DFT results

PET-MAD-S 1.6 (machine-learned potential) run on C2 Ge2 Pb5 Sn1 (R3m) finished: formation energy per atom = 0.9 eV/atom
PBEsol run on Cd1 Cl2 H2 O2 Zn1 (P3m1) finished: formation energy per atom = -1.2 eV/atom
PBEsol run on Nb2Se5 (Fdd2) finished: formation energy per atom = -0.4 eV/atom
HSE06 run on Al1 C1 Hf1 Zr1 (P-3m1) finished: formation energy per atom = -0.8 eV/atom
HSE06 run on RbCs2TeH (P4/mmm) finished: formation energy per atom = -0.7 eV/atom
r2SCAN+D3(BJ) run on HfSnS2Se2 (Cm) finished: formation energy per atom = -1.1 eV/atom
RPA@r2SCAN run on As1 Ba1 Pt1 (P-6m2) finished: formation energy per atom = -1.1 eV/atom
HSE06 run on O1 Sc6 (P-31m) finished: formation energy per atom = -0.9 eV/atom
PBEsol run on C1 N1 Ta1 Ti1 (P-6m2) finished: formation energy per atom = -0.8 eV/atom
PBEsol run on O4 Sc2 Sr1 (Cmcm) finished: formation energy per atom = -3.4 eV/atom
PBEsol run on Mo1 Nb1 Ru4 Ti2 (P4/mmm) finished: formation energy per atom = -0.3 eV/atom
PBEsol run on In2 Mg1 Te4 (I4/m) finished: formation energy per atom = -0.4 eV/atom
TPSS run on Hg3 S1 Te3 Zn1 (R3m) (remark: doubtful: it includes the strain energy of another functional's geometry) finished: formation energy per atom = -0.2 eV/atom
BLYP run on Pb1 Pt1 S3 Se1 (C2/m) (remark: doubtful: it includes the strain energy of another functional's geometry) finished: formation energy per atom = -0.1 eV/atom
r2SCAN run on Ge4 Lu2 Mn1 Ni3 (C222) (remark: doubtful: a missing or small moment may come from starting with too little spin, or none) finished: formation energy per atom = -0.5 eV/atom
SevenNet-0 (machine-learned potential) run on I2 O4 Pb3 Te1 (Amm2) finished: formation energy per atom = -1.1 eV/atom